DFT results

With HSE06, we obtain for ZrSiC2 [P63mc] (-2.25% biaxial strain in the (0001) plane, other dimensions held) a computed smallest direct gap of 1.522 eV, an energy relative to the unstrained cell of 17.37 meV/atom and a mean in-plane stress, positive in tension of -9.661 GPa.